DFT results

Formula	Functional	Remark	Result
elementary step MoF6* + SiH3* → MoF5* + SiH3F* on Si-terminated Mo3Si(110)	rev-vdW-DF2	DFT didn't follow the whole path; further bonds break past the saddle	breaking Mo-F bond distance at the TS 2.04 Å; F···Si distance in the TS geometry (bond making) 2.13 Å; magnitude of the imaginary vibrational wavenumber at the saddle point, slab kept rigid 207 cm^-1; net adsorbate charge at the transition state from Bader analysis -1.86 e; zero-point energy contribution to the forward activation barrier 0.03 eV
dissociation of Mo(HF)(NH)F2* into Mo(NH)F2* and HF* on Mo/N-terminated β-Mo2N(001)	rev-vdW-DF2	-	breaking Mo-F bond distance at the TS 2.88 Å; magnitude of the imaginary vibrational wavenumber at the saddle point, slab kept rigid 92 cm^-1; net adsorbate charge at the transition state from Bader analysis -0.91 e; zero-point energy contribution to the forward activation barrier -0.05 eV
elementary step MoF5* + * → MoF4* + F* on Mo(110)	rev-vdW-DF2	it probably has a faster way to split	breaking Mo-F bond distance at the TS 2.15 Å; magnitude of the imaginary vibrational wavenumber at the saddle point, slab kept rigid 45 cm^-1; net adsorbate charge at the transition state from Bader analysis -1.59 e; zero-point energy contribution to the forward activation barrier -0.01 eV